Calculated properties

[PBEsol with a finer k-mesh on r²SCAN+rVV10 geometries] Pt(001)/P4mm-PbTiO3(001)/Pt(001) junction in short circuit, 13 cation planes thick, ending in TiO2, fcc Pt strained to fit the film, abrupt single-domain model (remark: the same calculation in HSE06 missed its lab check; a band edge is near the Fermi level in r2SCAN+rVV10, so carriers may spill into the film): electron barrier height for polarization directed away from the interface = 0.64 eV, n-type SBH (polarization into the interface) = 0.11 eV, hole Schottky barrier height with polarization pointing away from the interface = 1.03 eV, depth of the valence-band maximum below the electrode Fermi level (P toward the interface) = 1.57 eV
[PBEsol with a finer k-mesh on r²SCAN+rVV10 geometries] parallel-plate capacitor of wurtzite-type AlN(0001) with both Ta(110) plates grounded, 8 cation monolayers, single-domain state, abrupt contacts to body-centred cubic Ta strained onto the film (remark: the same calculation in HSE06 missed its lab check): electron barrier height for polarization directed away from the interface = 1.69 eV, n-type SBH (polarization into the interface) = 2.26 eV, hole Schottky barrier height with polarization pointing away from the interface = 2.55 eV, depth of the valence-band maximum below the electrode Fermi level (P toward the interface) = 1.98 eV
[spin-polarized r²SCAN+rVV10 on geometries relaxed without spin] orthorhombic (Pca2_1) HfO2(001) ferroelectric capacitor with O-terminated RuO2(100) electrodes at zero bias, 8 cation planes thick, rutile RuO2 strained to fit the film, abrupt single-domain model, polarization counted from cubic fluorite (remark: the same calculation in HSE06 missed its lab check; an electrode reconstructed; sensitive to spin): electron barrier height for polarization directed away from the interface = 4.07 eV, n-type SBH (polarization into the interface) = 2.25 eV, hole Schottky barrier height with polarization pointing away from the interface = 0.86 eV, depth of the valence-band maximum below the electrode Fermi level (P toward the interface) = 2.68 eV
[r²SCAN+rVV10] capacitor at V = 0 (film: wurtzite AlN (0001), both electrodes: TiC (111) with Ti termination), 8 cation layers, mismatch taken up by straining the rock-salt TiC, abrupt interfaces, no domain walls (remark: the same calculation in HSE06 missed its lab check): electron barrier height for polarization directed away from the interface = 2.05 eV, n-type SBH (polarization into the interface) = 2.87 eV, hole Schottky barrier height with polarization pointing away from the interface = 2.90 eV, depth of the valence-band maximum below the electrode Fermi level (P toward the interface) = 2.08 eV
[HSE06 band edges on the r²SCAN+rVV10 line-up] orthorhombic (Pca2_1) ZrO2(001) ferroelectric capacitor with Ti-terminated TiN(111) electrodes at zero bias, 6 cation monolayers, rocksalt TiN epitaxially strained to the ferroelectric, atomically sharp interfaces, monodomain, P referenced to the Fm-3m fluorite phase (remark: this method missed its lab check; the film is so thin that its interfaces distort its middle): electron barrier height for polarization directed away from the interface = 1.05 eV, n-type SBH (polarization into the interface) = 0.76 eV, hole Schottky barrier height with polarization pointing away from the interface = 4.43 eV, depth of the valence-band maximum below the electrode Fermi level (P toward the interface) = 4.73 eV
[PBEsol on r²SCAN+rVV10 geometries] parallel-plate capacitor of wurtzite-type Al0.75Sc0.25N(0001) with both W(110) plates grounded, t = 8 cation layers, ordered zigzag chains of minority cations, bcc W strained to film, monodomain, abrupt interfaces (remark: the same calculation in HSE06 missed its lab check; the electrode is strained by up to 6.7%): electron barrier height for polarization directed away from the interface = 1.13 eV, n-type SBH (polarization into the interface) = 1.97 eV, hole Schottky barrier height with polarization pointing away from the interface = 2.54 eV, depth of the valence-band maximum below the electrode Fermi level (P toward the interface) = 1.71 eV
[TASK on r²SCAN+rVV10 geometries] Pt(001)/P4mm-BaTiO3(001)/Pt(001) junction in short circuit, 17 cation layers, BaO-terminated, -1% biaxial strain, fcc Pt strained to match the film, abrupt interfaces, single domain (remark: the same calculation in HSE06 missed its lab check): electron barrier height for polarization directed away from the interface = 0.65 eV, n-type SBH (polarization into the interface) = 1.16 eV, hole Schottky barrier height with polarization pointing away from the interface = 2.01 eV, depth of the valence-band maximum below the electrode Fermi level (P toward the interface) = 1.51 eV
[PBEsol with a finer k-mesh on r²SCAN+rVV10 geometries] parallel-plate capacitor of wurtzite-type Al0.67Sc0.33N(0001) with both Ta(111) plates grounded, 8 cation planes thick, ordered alloy with zigzag chains of the rarer cation, bcc Ta strained to fit the film, single domain (remark: the same calculation in HSE06 missed its lab check; the electrode is strained by up to 5.3%; an electrode reconstructed; an interface reacted): electron barrier height for polarization directed away from the interface = 0.82 eV, n-type SBH (polarization into the interface) = 0.40 eV, hole Schottky barrier height with polarization pointing away from the interface = 1.82 eV, depth of the valence-band maximum below the electrode Fermi level (P toward the interface) = 2.25 eV
[LDA on r²SCAN+rVV10 geometries] capacitor at V = 0 (film: wurtzite Al0.75Sc0.25N (0001), both electrodes: ZrN (111) with Zr termination), 8 cation planes in the film, cation-ordered with zigzag chains of the minority species, lattice mismatch taken up by straining the rock-salt ZrN, sharp-interface monodomain model (remark: the same calculation in HSE06 missed its lab check; a band edge is near the Fermi level in r2SCAN+rVV10, so carriers may spill into the film): electron barrier height for polarization directed away from the interface = 0.13 eV, n-type SBH (polarization into the interface) = 1.16 eV, hole Schottky barrier height with polarization pointing away from the interface = 3.52 eV, depth of the valence-band maximum below the electrode Fermi level (P toward the interface) = 2.48 eV
[RPBE on r²SCAN+rVV10 geometries] short-circuited Al(110)/Hf0.5Zr0.5O2(001)/Al(110) capacitor with a polar Pca2_1 film, single-domain ordered-alloy film of 8 cation layers, abrupt interfaces, fcc-Al coherently strained to the film, cubic fluorite as the polarization reference (remark: the same calculation in HSE06 missed its lab check; the electrode is strained by up to 6.9%; an electrode reconstructed): electron barrier height for polarization directed away from the interface = 0.90 eV, n-type SBH (polarization into the interface) = 1.21 eV, hole Schottky barrier height with polarization pointing away from the interface = 3.26 eV, depth of the valence-band maximum below the electrode Fermi level (P toward the interface) = 2.96 eV
[PBEsol on r²SCAN+rVV10 geometries] short-circuited W(110)/Hf0.5Zr0.5O2(001)/W(110) capacitor with a polar Pca2_1 film, 8 cation layers thick, ordered alloy, bcc W strained to match the film, abrupt interfaces, single domain, polarization relative to cubic fluorite, 1/6 extra O per outermost cation at the top interface, P pointing toward that interface (remark: the same calculation in HSE06 missed its lab check): electron barrier height for polarization directed away from the interface = 1.37 eV, n-type SBH (polarization into the interface) = 1.60 eV, hole Schottky barrier height with polarization pointing away from the interface = 2.68 eV, depth of the valence-band maximum below the electrode Fermi level (P toward the interface) = 2.44 eV
[PBEsol on r²SCAN+rVV10 geometries] orthorhombic (Pca2_1) ZrO2(001) ferroelectric capacitor with O-terminated RuO2(100) electrodes at zero bias, 8 cation planes thick, rutile RuO2 strained to fit the film, abrupt single-domain model, polarization counted from cubic fluorite, polarity named as it started (remark: the same calculation in HSE06 missed its lab check; the film's middle turned into the tetragonal phase; an electrode reconstructed; sensitive to spin): electron barrier height for polarization directed away from the interface = 2.31 eV, n-type SBH (polarization into the interface) = 2.38 eV, hole Schottky barrier height with polarization pointing away from the interface = 1.74 eV, depth of the valence-band maximum below the electrode Fermi level (P toward the interface) = 1.68 eV